| Formula | Case | Method | ¹⁴N nuclear quadrupole coupling constant [MHz] | net spin within the atom's Voronoi cell [electrons] |
|---|---|---|---|---|
| wurtzite aluminium nitride | Ga_Al-Ca_Al pair, charge 0, spin 1/2, about C1 symmetry, nucleus: N with 2 Al at 1.90 to 1.93 Å, 1 Ga at 1.95 Å and 1 Ca at 2.22 Å, with the most spin | r2SCAN on HSE06 geometries | 4.20 | 0.693 |